crystal; case; method; remark; transition level above valence band of monolayer WSe2 (0/-1) [eV]; transition level below conduction band of monolayer WSe2 (0/-1) [eV]; transition level above valence band of amorphous HfO2 (0/-1) [eV]; transition level below conduction band of amorphous HfO2 (0/-1) [eV]
W_Hf near the amorphous HfO₂/WSe₂ monolayer heterointerface; layer: amorphous HfO₂, distance from interface 1: 3.4 Å, bonded atoms: 6 O; HSE06+D3(BJ); "one site in one model; one charge is only metastable; this method missed its lab check"; 2.04; -0.29; 4.39; 1.16